Calculated properties

BaSrNI [P-6m2, no. 187] was studied in r2SCAN (remark: doubtful), where its harmonic mean of the directional hole effective masses equals 3.256 m₀. Within GAM, AgPN2 [I-42d, no. 122] is found to have a harmonic mean of the directional hole effective masses of 1.232 m₀, a G_VRH of 87.03 GPa, an E_VRH of 222.9 GPa, a C11 of 287.8 GPa and a C12 of 78.70 GPa. Ga2AgPSe2 [I-4m2, no. 119] was studied in PBEsol (remark: doubtful: the gap is so narrow that the bands may be inverted), where its harmonic mean of the directional hole effective masses equals 0.102 m₀. Within LAK, ordered Ga0.5Al0.5BN2 [Cm, no. 8] is found to have a harmonic mean of the directional hole effective masses of 0.816 m₀.